With r2SCAN on HSE06 geometries, we obtain for a substitutional Fe dopant in Si (charge -1, spin 5/2, about Td symmetry, nucleus: Si with 4 Si at 2.35 to 2.36 Å, 5.94 Å from the atom with the most spin, mean of 12 alike) (remark: the isotropic part lacks core polarization) a Fermi-contact hyperfine coupling a for silicon-29 of -3.92 MHz and an anisotropic ²⁹Si hyperfine constant b (A∥ = a + 2b) of -0.57 MHz.
Calculations on F on O's site in amorphous In-Ga oxide (In:Ga = 2:1) (at an O site originally bonded to Ga at 1.81 Å, In at 2.14 Å, In at 2.28 Å, Fermi level at the conduction band minimum, against ½F2 and ½O2) with r2SCAN (remark: a learned potential made the glass; not checked against measurements; one site in one model; in a larger cell the conduction band may take its electrons) yield an E<sub>form</sub>, charge state -1 of 1.95 eV.
With r2SCAN+rVV10, we obtain for the reaction Si(OH)(OtBu)3 → C12H27O4Si* + H* (by O-H scission, opening one of the surface's Si-O bonds; Si(OH)(OtBu)3 = tris(tert-butoxy)(hydroxy)silane) on methylated amorphous SiO2 (a model of SiOCH), with 2.8 Si-CH3 and 1.4 OH per nm² (1.45 nm² cell) (remark: not checked against measurements; one patch of a glass that a learned potential made; the slab may have a lower form) an annealed-surface reaction energy, separated reactants to adsorbed products of -1.79 eV.
With r2SCAN ΔSCF on HSE06 geometries, we obtain for an O atom (bonded to 2 Si at 1.63 Å with an angle of 128°; 5.2 Å into the amorphous SiO2 from the interface at the Si face (0001) of 4H-SiC) in a stack of model 2 of the polar SiO<sub>2</sub>/4H-SiC interfaces (remark: atoms' shifts narrowly missed their lab check; one small model of the interface) an O 1s binding energy shift relative to the average inside the amorphous SiO<sub>2</sub> of 0.26 eV.
With rev-vdW-DF2, we obtain for CCHC on Ru(10-15) a nearest-neighbour C_ads–Ru_surf distance of 1.91 Å, a longest C–C bond in the adsorbed species of 1.44 Å and a d_C–H of the adsorbed species of 1.09 Å.
With r2SCAN, we obtain for N at an interstitial site in Al<sub>3</sub>Pd<sub>2</sub> (P-3m1) (remark: not checked against measurements; a host atom left its site as it relaxed) an E<sub>f</sub> − E<sub>f</sub>,min for N sites, Pd-rich limit bounded by zero native defect formation energy of 0.00 eV, an E<sub>f</sub> − E<sub>f</sub>,min for N sites, Al-rich limit bounded by zero native defect formation energy of 0.91 eV and a relative formation energy of N (most stable site = 0) at chemical potentials midway between the two limits of 0.38 eV.
With r2SCAN-D4/SMD//B3LYP-D4 with 12 explicit outer waters, we obtain for the reaction of [Fe(H<sub>2</sub>O)<sub>6</sub>]³⁺ with C<sub>2</sub>H<sub>3</sub>N<sub>4</sub>⁻ in water to give [Fe(C<sub>2</sub>H<sub>4</sub>N<sub>4</sub>)(OH)(H<sub>2</sub>O)<sub>4</sub>]²⁺ and H<sub>2</sub>O (ligand, in any protonation state: 3-amino-1,2,4-triazole) (remark: the same calculation in ωB97M-V/SMD missed its lab check; the method's mean absolute error on like measurements is 1.9 log units) a log10 K<sub>assoc</sub> at T = 25 °C of 13.3.
Calculations on the gas-phase reaction SiH3OH → SiH2OH + H with a collision-limit estimate on ωB97M-V//PBE0-D3(BJ) with Lindemann falloff (remark: not checked against measurements) yield a log10 of the upper-bound first-order rate constant (s⁻¹) at 300 °C under 100 Pa of N<sub>2</sub> of -19.6.
Calculations on an O atom (bonded to 1 In and 2 Ga; 3.97 Å from the defect) at an O vacancy holding one H (charge -1; as H on metal; the missing O was bonded to 3 In and 1 Zn; nearest metals Zn at 1.7 Å, In at 2.0 Å, In at 2.3 Å, In at 2.3 Å and Zn at 3.0 Å) in a-InGaZnO<sub>4</sub> with HSE06 on r2SCAN geometries (remark: such values missed their lab check; a learned potential made the glass; it may ionize in a larger cell; metals trap two of the electrons, and in HSE06 such forms are almost never as stable as charge +1) yield a NQCC C_Q for ¹⁷O of 4.02 MHz.
Calculations on the Frank partial of vacancy type in BP (F-43m) (Burgers vector 1/3⟨111⟩, line along ⟨110⟩, fault plane (111), lowest core structure found, dipole array with cores 13 Å apart) with HSE06 on r2SCAN geometries (remark: not checked against measurements; a split core, whose energy depends on the cell) yield a total energy per unit length of dislocation line, E<sub>core</sub> + E<sub>el</sub> + E<sub>SF</sub>, B/P core average of 1.863 eV/Å.
With transition-state theory with Eckart tunneling on r2SCAN-D4//ωB97X-D3(BJ), we obtain for the gas-phase formation of Pt(CH<sub>2</sub>CHCH<sub>2</sub>)(CH<sub>3</sub>O) and CH<sub>3</sub>CHCH<sub>2</sub> from Pt(CH<sub>2</sub>CHCH<sub>2</sub>)<sub>2</sub> and CH<sub>3</sub>OH by protonolysis (remark: the same calculation in ωB97M-V missed its lab check on rates) a log10 k at 100 °C (high-pressure limit, k in cm³ molecule⁻¹ s⁻¹) of -19.9, a log10 k at 200 °C (high-pressure limit, k in cm³ molecule⁻¹ s⁻¹) of -18.6, a log10 k at 300 °C (high-pressure limit, k in cm³ molecule⁻¹ s⁻¹) of -17.8 and a log10 k at 400 °C (high-pressure limit, k in cm³ molecule⁻¹ s⁻¹) of -17.2.
With HSE06, we obtain for V_O near the a-HfO<sub>2</sub>/a-InGaZnO<sub>4</sub> interface (interface 1, depth 2.4 Å into a-InGaZnO<sub>4</sub>, CN(Ga) = 1, CN(In) = 2, CN(Zn) = 1) (remark: one site in one model; a metastable level; the glass itself may hold the carrier; includes a wider rearrangement of the stack; this method missed its lab check; includes rebonding) a vertical charge transition level above the VBM of amorphous InGaZnO<sub>4</sub> (charge +1 → 0) of 3.32 eV, a relaxation energy after the vertical transition from charge +1 to 0 of 0.94 eV, a vertical charge transition level above the VBM of amorphous InGaZnO<sub>4</sub> (charge 0 → +1) of 1.34 eV, a relaxation energy after the vertical transition from charge 0 to +1 of 1.05 eV and a ΔQ (+1/0) of 19.1 amu^½ Å.